Computed values

| Formula | Symmetry | System | Method | Remark | Result |
|---|---|---|---|---|---|
| Cd<sub>2</sub>OS | P3m1, #156 | - | SG4 | - | calculated ε(lowest unoccupied) − ε(highest occupied) 0.000 eV |
| InGa4Sb5 | Imm2 | (010) surface, 10.9 Å film | HSE | - | calculated energy gap 1.04 eV |
| NiIrBaSi<sub>2</sub> | I-4m2, #119 | - | OFR2 | - | calculated energy gap 0.00 eV |
| CuAg<sub>5</sub> | Amm2, #38 | - | r²SCAN | - | a 4.663 Å; b 2.884 Å; unit cell dimension c 14.66 Å; theoretical density 10.16 g/cm³; average nearest-neighbor distance 2.782 Å; minimum atomic pair distance r<sub>min</sub> 2.758 Å |
| Mo2Ru4CuAl | R-3m | - | GGA-PBEsol | - | formation enthalpy -0.12 eV/atom |
| LaCuRhGe2 | I-4m2 | (100) surface, 8.4 Å film | r2SCAN+SOC | - | workfunction 3.75 eV |
| Bi<sub>2</sub>SnAu | Pmmn, #59 | (100) surface, 5.9 Å film | r²SCAN | doubtful | DOS within ~0.2 eV of E<sub>F</sub> 0.486 states/eV per atom |
| GaNbO4 | P2/c | (010) surface, 11.1 Å film | WC | - | electron affinity (EA) 4.60 eV |
| FeK<sub>2</sub>GeTe<sub>4</sub> | I-42m, #121 | substitutional Cu on the Fe site (Cu<sub>Fe</sub>), 1 in 4 | r²SCAN | - | a 8.602 Å; unit cell dimension c 7.013 Å; average of the 4 shortest interatomic distances from the doping site 2.679 Å; volume change per atom -1.399 % |
| Ru<sub>2</sub>MgGe<sub>2</sub> | I4/mmm, #139 | substitutional Mn on the Ru site (Mn<sub>Ru</sub>), 1 in 10 | r²SCAN | - | energy of substitution 0.49 eV |
| NiTi<sub>2</sub> | Fd-3m, #227 | substitutional Pt on the Ni site (Pt<sub>Ni</sub>), 1 in 8 | AM05 | - | DOS within ~0.4 eV of E<sub>F</sub> 1.411 states/eV per atom |
| AuLaCaGe | F-43m, #216 | neutral interstitial B (B<sub>i</sub>), 32-atom cell, from the pure elements | GGA-PBEsol | - | defect formation energy 1.72 eV |